Simulation summary

DFT (r2SCAN) predicts that monoclinic CsHf4O7N (C2/c) has a net magnetic moment of 0.00 μB/atom.

DFT (r2SCAN) gives orthorhombic ordered Ba0.5Sr4Ca0.5Si2Se4 (Pmn21) a volume of 30.1 Å³/atom.